DFT results

compound, space group, case, functional, remark, result
Bi2Te2Se, -, "sheet, +0.8% in-plane biaxial strain", PBEsol, -, E(ε) − E(0) 0.909 meV/atom; mean in-plane 2D stress (positive = tensile) 0.602 N/m
In2Ga2Se3Te, P3m1, -1.6% biaxial strain in the (0001) plane, PBE+D3(BJ), -, E(ε) − E(0) 4.209 meV/atom; average in-plane stress (tensile positive) -1.444 GPa
AlPtCo2, "Pmmm, orthorhombic", -0.8% equibiaxial strain in (100), EAM (force field), -, E(ε) − E(0) 1.250 meV/atom; average in-plane stress (tensile positive) -1.915 GPa
hcp zinc metal, -, -1% [0001] uniaxial strain, PET-OMat-S (machine-learned potential), doubtful: it relaxed to a cell whose proportions differ from the given one's by over 8%, E(ε) − E(0) 0.080 meV/atom; uniaxial stress σ (positive in tension) -0.140 GPa
Ni2PdPtGe4, "Pm, monoclinic", "+1.5% shear, axes [100] and [010]", SevenNet-0 (machine-learned potential), -, E(ε) − E(0) 0.460 meV/atom; shear stress σs 0.654 GPa
ZnGeN2 (zinc germanium dinitride), "R3m, rhombohedral", +1.6% equibiaxial strain in (0001), PBE, -, E(ε) − E(0) 6.098 meV/atom; average in-plane stress (tensile positive) 4.886 GPa
h-BN, P63/mmc, +2.25% shear strain between [11-20] and [1-100], optB88-vdW, -, E(ε) − E(0) 4.874 meV/atom; shear stress σs 7.674 GPa
NbTaAg2O6, "R3, rhombohedral", +0.8% equibiaxial strain in (11-20), PBEsol, -, E(ε) − E(0) 0.993 meV/atom; average in-plane stress (tensile positive) 1.650 GPa
Ge5Si7, "P3m1, trigonal", "-1.5% (10-10) biaxial strain, out-of-plane dimension fixed", PET-OMat-S (machine-learned potential), -, E(ε) − E(0) 5.844 meV/atom; average in-plane stress (tensile positive) -2.962 GPa
AlIn3N4, Cm, -2.25% biaxial strain in the (010) plane, GFN1-xTB (tight binding), -, E(ε) − E(0) 6.970 meV/atom; average in-plane stress (tensile positive) -3.118 GPa
Ni3Au3Sn2, Pm, "+1% biaxial strain in the (001) plane, other dimensions held", MACE-MPA-0 (machine-learned potential), -, E(ε) − E(0) 2.469 meV/atom; average in-plane stress (tensile positive) 2.382 GPa
Ge4S2SeTe, "Pm, monoclinic", +2% equibiaxial strain in (001), LDA, doubtful, E(ε) − E(0) 5.543 meV/atom
SnPbSeTe, "P4/mmm, tetragonal", -1.5% [100] uniaxial strain, AM05, -, E(ε) − E(0) 1.170 meV/atom; uniaxial stress σ (positive in tension) -0.808 GPa
SnCa2TeO6, "C2/m, monoclinic", +1% equibiaxial strain in (001), PBE, -, E(ε) − E(0) 1.524 meV/atom; average in-plane stress (tensile positive) 1.975 GPa
GaP (gallium monophosphide), "R-3m, rhombohedral", "+1.5% (0001) biaxial strain, out-of-plane dimension fixed", GFN1-xTB (tight binding), -, E(ε) − E(0) 4.096 meV/atom; average in-plane stress (tensile positive) 1.755 GPa
WSTe, -, "sheet, -1% in-plane biaxial strain", PBEsol, -, E(ε) − E(0) 3.387 meV/atom; mean in-plane 2D stress (positive = tensile) -1.526 N/m